Task: estimate the r²SCAN result for trigonal calcium gallium silicide CaGa2Si2 (P-3m1).
Answer: absorption cross section per particle volume (C_abs/V) for a small sphere immersed in water, 400 to 700 nm 7.4 μm²/μm³ and absorption cross section per particle volume (C_abs/V) for a small sphere immersed in water, 700 to 1350 nm 1.8 μm²/μm³